Calculations on CoSi2Al6 (P-62m) (on the lattice of CoGa2Al6) with SCAN yield a density of states within about 0.2 eV of the Fermi level of 0.338 states/eV per atom.
With MACE-MPA-0 (machine-learned potential), we obtain for trigonal AlCHfZr (P3̄m1, no. 164) (remark: without LO-TO splitting) a highest zone-center phonon frequency of 492 cm-1.